Calculated properties

| Crystal | Space group | System | Theory | Remark | Result |
|---|---|---|---|---|---|
| c-boron nitride | - | Zn atom occupying a B lattice site, charge 0, spin 1/2, about C3v symmetry, nucleus: B with 4 N at 1.56 to 1.57 Å, 2.78 Å from the atom with the most spin, mean of 3 alike | HSE | - | ¹¹B quadrupolar coupling constant CQ -0.12 MHz; spin density integrated over the atom's Voronoi cell -0.003 electrons; spin-up minus spin-down s occupation in the atom's PAW sphere -0.001 electrons; p-projected spin magnetization within the atom's PAW sphere -0.002 electrons |
| zinc-blende GaAs | F-43m | B on Ga's site next to a vacancy of As, charge 0, spin 1/2, about Cs symmetry, nucleus: B with 3 As at 2.06 to 2.07 Å, part of the defect and with the most spin | r2SCAN on HSE06 geometries | this charge is never the stable one | ¹¹B quadrupolar coupling constant CQ 0.15 MHz; spin density integrated over the atom's Voronoi cell 0.612 electrons |